Calculations on TiSiO4 (space group P-6m2) (+3% [1-100] uniaxial strain, lateral dimensions fixed) with PET-OMAD-S (machine-learned potential) (remark: without LO-TO splitting) yield a top zone-centre optical mode of 1142 1/cm.